Computed values

| formula | symmetry | system | functional | calculated minimum direct band gap [eV] |
|---|---|---|---|---|
| Al$_{2}$AgCuCl$_{8}$ | P-4 | - | PW91 | 2.359 |
| ordered Cd$_{0.75}$Hg$_{0.25}$S$_{0.25}$Te$_{0.75}$ | Pmm2 | - | B3LYP | 1.192 |
| ordered Ge$_{1.5}$Si$_{1.5}$N$_{4}$ | P-6 | +3% biaxial strain in the (0001) plane, other dimensions held | GGA-PBEsol | 2.405 |
| TiSiO4 | Cmmm | -2.25% uniaxial strain along [100], other dimensions held | rSCAN | 1.480 |